Simulation summary

bixbyite indium oxide, B_In, C2-symmetric In site, charge +2, B relaxed off the site, no free-carrier scattering, 1e20 defects/cm³ | PBEsol (partly with r2SCAN force constants) + T-matrix and Boltzmann transport (remark: the same calculation in r2SCAN missed its lab check on dopants that give free carriers; the defect's scattering is probably a little low) | lattice thermal conductivity at 300 K (free paths limited by boundaries to 20 nm): 2.93 W/(m K) | lattice thermal conductivity at 300 K (free paths limited by boundaries to 100 nm): 4.44 W/(m K) | lattice thermal conductivity at 300 K (free paths limited by boundaries to 1000 nm): 7.15 W/(m K)
monoclinic gallium oxide, C_O, threefold (two tetrahedral Ga neighbors) O site, charge -1, 1 unpaired electron, no free-carrier scattering, averaged over directions | HSE06 (partly with r2SCAN force constants) + T-matrix and Boltzmann transport (remark: the same calculation in r2SCAN missed its lab check on dopants that give free carriers; the defect's scattering is probably a little low; leaves out scattering by the defect's spin or reorientation) | lattice thermal conductivity at 300 K (1e17 defects/cm³): 16.2 W/(m K) | lattice thermal conductivity at 300 K (1e18 defects/cm³): 16.2 W/(m K) | lattice thermal conductivity at 300 K (1e19 defects/cm³): 16.1 W/(m K) | lattice thermal conductivity at 300 K (1e20 defects/cm³): 15.4 W/(m K) | lattice thermal conductivity at 300 K (1e21 defects/cm³): 11.6 W/(m K)
Si (silicon), Ru_i, neutral, 2 unpaired electrons, 1e20 defects/cm³ | r2SCAN + T-matrix and Boltzmann transport (remark: this method missed its lab check; leaves out scattering by the defect's spin or reorientation) | lattice thermal conductivity at 300 K (free paths limited by boundaries to 20 nm): 12.9 W/(m K) | lattice thermal conductivity at 300 K (free paths limited by boundaries to 100 nm): 23.9 W/(m K) | lattice thermal conductivity at 300 K (free paths limited by boundaries to 1000 nm): 35.8 W/(m K)
4H-silicon carbide (space group P6_3mc, #186), Ta_i, 4H polytype, charge +3, no free-carrier scattering, averaged over directions | HSE06 (partly with r2SCAN force constants) + T-matrix and Boltzmann transport (remark: the same calculation in r2SCAN missed its lab check on dopants that give free carriers; the defect's scattering is probably a little low; rough, as it's largely extrapolated to long waves; from a small supercell, whose images affect the defect strongly) | lattice thermal conductivity at 300 K (1e21 defects/cm³): 29.9 W/(m K)
ZnInGaO4 (indium gallium zinc oxide) (space group R3m, #160), Pt_Ga, ordered model, charge -1, Pt relaxed off the site, no free-carrier scattering, averaged over directions | HSE06 (partly with r2SCAN force constants) + T-matrix and Boltzmann transport (remark: the same calculation in r2SCAN missed its lab check on dopants that give free carriers; the defect's scattering is probably a little low; the real, disordered material conducts heat much less well) | lattice thermal conductivity at 300 K (1e17 defects/cm³): 24.6 W/(m K) | lattice thermal conductivity at 300 K (1e18 defects/cm³): 24.5 W/(m K) | lattice thermal conductivity at 300 K (1e19 defects/cm³): 23.2 W/(m K) | lattice thermal conductivity at 300 K (1e20 defects/cm³): 17.7 W/(m K) | lattice thermal conductivity at 300 K (1e21 defects/cm³): 9.24 W/(m K)
zinc-blende GeSi, Co_Si, ordered model, neutral, 1 unpaired electron, 1e20 defects/cm³ | PBEsol (partly with r2SCAN force constants) + T-matrix and Boltzmann transport (remark: the same calculation in r2SCAN missed its lab check; leaves out scattering by the defect's spin or reorientation; rough, as its electronic state depends on the k-points; the real, disordered material conducts heat much less well) | lattice thermal conductivity at 300 K (with only the defect's mass change): 90.9 W/(m K) | lattice thermal conductivity at 300 K (with only the defect's force-constant change): 32.2 W/(m K)
monoclinic hafnium oxide, Fe_i, charge +2, 2 unpaired electrons, no free-carrier scattering, 1e20 defects/cm³, averaged over directions | PBEsol (partly with r2SCAN force constants) + T-matrix and Boltzmann transport (remark: the same calculation in r2SCAN missed its lab check on dopants that give free carriers; the defect's scattering is probably a little low; leaves out scattering by the defect's spin or reorientation; the host's anharmonic force constants fit less well than usual; sensitive to a small gap between the defect's levels) | lattice thermal conductivity at 300 K (with only the defect's force-constant change, as if it had no mass): 11.1 W/(m K)
beta-silicon nitride, P_Si, charge -3, P relaxed off the site, like an interstitial beside a vacancy, no free-carrier scattering, 1e20 defects/cm³, averaged over directions | r2SCAN + T-matrix and Boltzmann transport (remark: this method missed its lab check on dopants that give free carriers; may not be converged in the phonon mesh; this method makes the pure crystal's conductivity far too high) | lattice thermal conductivity at 300 K (with only the defect's mass change): 204 W/(m K)
ZnTe (zinc telluride), Sn_Zn, neutral, Sn relaxed off the site, like an interstitial beside a vacancy | r2SCAN + T-matrix and Boltzmann transport (remark: this method missed its lab check) | lattice thermal conductivity at 300 K (1e17 defects/cm³): 18.1 W/(m K) | lattice thermal conductivity at 300 K (1e18 defects/cm³): 17.7 W/(m K) | lattice thermal conductivity at 300 K (1e19 defects/cm³): 15.3 W/(m K) | lattice thermal conductivity at 300 K (1e20 defects/cm³): 8.25 W/(m K) | lattice thermal conductivity at 300 K (1e21 defects/cm³): 3.01 W/(m K)
ZnO (zinc oxide), Co_Zn, charge +1, 4 unpaired electrons, no free-carrier scattering, 1e20 defects/cm³, averaged over directions | HSE06 (partly with r2SCAN force constants) + T-matrix and Boltzmann transport (remark: the same calculation in r2SCAN missed its lab check on dopants that give free carriers; leaves out scattering by the defect's spin or reorientation; the change in the bonds probably reaches beyond the atoms calculated) | lattice thermal conductivity at 300 K (with only the defect's mass change): 54.0 W/(m K)
sapphire (Al2O3), bismuth at the aluminum position, defect charge +2, conc. 1E20 cm-3, w/o free-carrier scattering, directional avg. | r2SCAN + T-matrix and Boltzmann transport (remark: this method missed its lab check on dopants that give free carriers; the defect's scattering is probably a little low; may not be converged in the phonon mesh) | lattice thermal conductivity at 300 K (free paths limited by boundaries to 20 nm): 10.4 W/(m K) | lattice thermal conductivity at 300 K (free paths limited by boundaries to 100 nm): 15.2 W/(m K) | lattice thermal conductivity at 300 K (free paths limited by boundaries to 1000 nm): 20.6 W/(m K)